Computed values

Calculations on ScSeS(001) (C2/m) (20.2 Å thin film) with DFT-HSE06 yield a mean NN distance of 2.469 angstrom, a distance between the top and bottom atomic planes of the slab of 18.27 angstrom and a shortest interatomic distance d_min of 2.356 angstrom.
With DFT-r2SCAN, we obtain for the (100) face of Mg-Au-Zn compound MgAuZn2 (I-4m2) (10.1 Å thin film) a mean NN distance of 2.727 angstrom, a distance between the top and bottom atomic planes of the slab of 8.478 angstrom and a shortest interatomic distance d_min of 2.682 angstrom.
With DFT-PBEsol, we obtain for a (010) film of scandium aluminum oxide (ScAlO3) (slab thickness of about 8 Å, indexed in the ordered cell, Sc atoms nearest the surface replaced with Y) a mean NN distance of 1.834 angstrom, a vertical distance between the top and bottom atoms of 6.790 angstrom and a distance from a substituted site to the nearest host atom in the film of 2.107 angstrom.
Calculations on the (100) face of sodium palladium thallium fluoride (NaPdTl2F6) (I4/mmm) (8.9 Å thin film) with DFT-r2SCAN yield a mean NN distance of 2.202 angstrom, a distance between the top and bottom atomic planes of the slab of 8.509 angstrom and a shortest interatomic distance d_min of 1.937 angstrom.